DFT results

## Pt1 Pu1(001) surface [Cmcm], 17.0 Å film
PET-OMat-S (machine-learned potential) results
γ_surf: 1.1 J m-2

## Al3BP3As [Pmm2], (010) surface, 9.3 Å film
HSE06 results
theoretical minimum vertical band gap: 1.492 eV

## ordered Zr0.75Ti0.25O2 [I-42m], neutral O vacancy (3-fold site), 24-atom cell
HSE06 results
theoretical widest gap in the density of states around EF: 3.008 eV
theoretical HOMO-LUMO energy gap ΔEHL: 1.444 eV

## Y4P3Se [I4/mmm], neutral P interstitial, 32-atom cell, from the pure elements
OFR2 results
remark: doubtful: it includes the strain energy of another functional's geometry
defect formation energy: 3.0 eV